Computed values

r2SCAN predicts that Rh5YP2 (Immm, no. 71) has a calculated energy gap of 0.0 eV.
r2SCAN shifted to the HSE06 gap+SOC gives PaFrB2O6 (Pmn21, no. 31) an a-axis refractive index at 589 nm of 1.70, a refractive index along the b axis at 589 nm of 1.72 and a n_c(589 nm) of 1.73.
r2SCAN gives Mg2PdAl6 (P-3m1) a B_0 of 82 GPa.
r2SCAN predicts that Zr5FePt2 (Pbam) has a cell volume per atom of 20 Å³/atom.
r2SCAN gives Sc2YO4 (Cmcm, no. 63) (remark: metallic, and in good metals electrons carry most of the heat) a Wiedemann–Franz estimate of κ_e at T = 300 K of 13 W/m-K, a Pugh ratio (K/G) of 1.81, a longitudinal elastic wave velocity (v_l) of 8.10 km/s, a transverse wave speed c_T of 4.57 km/s, an average acoustic velocity of 5.08 km/s, a Debye temp. of 664 K and a minimum lattice thermal conductivity of 1.8 W/m-K.
r2SCAN predicts that RuCo3Zr2 (P63/mmc, no. 194) has a Zr 4d projected DOS at the Fermi level (states/eV per Zr atom) of 0.60, a Co 3d projected DOS at the Fermi level (states/eV per Co atom) of 0.83 and a Ru 4d projected DOS at the Fermi level (states/eV per Ru atom) of 0.62.
HSE06 gives ScPSe2S2 (P-1, no. 2) a calculated energy gap of 2.2 eV.
r2SCAN predicts that In2Sn5 (Immm) has a ρλ figure of merit along the worst transport axis of 14.5 ×10⁻¹⁶ Ω m².
r2SCAN gives Cu2CeTl2Se4 (C2/m, no. 12) an E_g (r2SCAN, no SOC) of 0.32 eV.
r2SCAN predicts that Bi2Ca2O5 (P21/c, no. 14) has an average Bader volume of Ca of 12.4 Å3, an average Bader volume of Bi of 20.0 Å3 and an average Bader volume of O of 15.4 Å3.
r2SCAN gives CaIr2SiAs (P4/nmm) a N(E_F) with SOC of 0.45 per eV per atom.
r2SCAN+U predicts that MnF3 (C2/c) has a valence-band hole effective mass at an angle of 11° to the reciprocal axis a* of 1.6 mₑ, a hole effective mass at 11° from the c axis of 3.3 mₑ and a hole effective mass along the b axis of 4.7 mₑ.
r2SCAN+U predicts that Cr2Tl3LiCl9 (P-3m1, no. 164) has a magnetic moment per atom of 0.5 Bohr magnetons per atom.
r2SCAN+rVV10 shifted to the HSE06 gap predicts that C14H14Sn (P-1, no. 2) has a refractive index at 589 nm in a direction 23° from the b axis of 1.65, a RI at 589 nm (22° from the c axis) of 2.12 and a 589 nm refractive index along an indicatrix axis inclined at 28° to a of 2.15.
r2SCAN gives La6RuZn2 (Amm2) an interband ε_2 at 3 eV of 11 and an interband ε_2 at 5 eV of 5.8.
r2SCAN+rVV10 gives InHg2KS4 (I222, no. 23) an electron DOS mass m_de of 0.32 mₑ, a conduction-band effective DOS at 300 K of 4.5e+18 cm⁻³, an energy separation to the next conduction band of 2.12 eV, a hole mass of 2.0 mₑ, an effective hole mass for density of states calculations of 4.7 mₑ and an effective density of states in the valence band at 300 K of 2.5e+20 cm⁻³.